DFT results

formula; symmetry; system; experimental value; method; remark; result
InAlPAs; Pmm2, orthorhombic; -; -; M05; -; calculated band gap 2.46 eV
15R-ZnS; -; +2.4% uniaxial strain along [11-20]; unstrained ZnS (β, F-43m): band gap 3.6 eV (0 K); GW (G0W0 from r2SCAN); -; calculated smallest direct gap 3.496 eV
Sc4SbTe4; C2/m, monoclinic; -2% uniaxial strain along [001]; -; hybrid DFT (HSE06); -; volume 27.4 Å³ per atom
CaCAs2; R-3m, rhombohedral; -; -; MS2; -; calculated band gap 0.71 eV
SrGa2Se2Te2; Cccm; -; -; DFT (r2SCAN); -; calculated band gap 1.37 eV
CaZnCN; P4/nmm, tetragonal; -; -; SCAN; -; density of states within about 0.2 eV of the Fermi level 0.218 states/eV per atom
LiYRhP; F-43m, cubic; -; -; hybrid DFT (HSE06); -; calculated smallest direct gap 1.176 eV
Ni2CuGa; P4/mmm, tetragonal; on the lattice of Pt2CuGa; -; DFT (PBEsol); -; lowest optical phonon at the zone centre (negative if imaginary) 92.64 cm⁻¹
CrNiIrPt; Pmmm, orthorhombic; -; -; DFT (PBEsol); without LO-TO splitting; highest zone-center phonon frequency 247 cm⁻¹
KGeF3; P2_1/m, monoclinic; -; -; DFT (r2SCAN); doubtful: two programs disagree under PBEsol; hole mass (harmonic mean over directions) 3.312 m_e
SnPbAuI7; P1, triclinic; -; -; r2SCAN-L; -; formation energy -0.58 eV per atom
ScAgCuIn; F-43m, cubic; -; -; DFT (LDA); -; formation energy -0.35 eV per atom
Zr2ReRh; P4/mmm, tetragonal; -; -; GAM; -; lowest optical phonon at the zone centre (negative if imaginary) 135.4 cm⁻¹
Hf2Ru; P-3m1; -; -; DFT (LDA); -; density of states within about 0.2 eV of the Fermi level 1.209 states/eV per atom
LiRhF4; Cmmm; +1.2% uniaxial strain along [010]; -; DFT (r2SCAN); -; volume 11.2 Å³ per atom
AgRhS2; R-3m; on the lattice of AuRhS2; -; hybrid DFT (HSE06); -; calculated band gap 1.80 eV